Computed values

InGaZnO4 with an amorphous structure, O atom (bonded to 1 In and 2 Ga; 3.96 Å from the defect) at an O vacancy holding two H (charge +2; as one H on metal and a hydroxyl; the missing O was bonded to 3 In and 1 Zn; nearest metals In at 1.8 Å, Zn at 2.0 Å, In at 2.4 Å, In at 2.6 Å and Ga at 3.5 Å) by LAK on r²SCAN geometries (remark: such values missed their lab check; a learned potential made the glass; includes a lasting rearrangement of the glass) → ¹⁷O NMR quadrupolar coupling parameter C_Q 3.54 MHz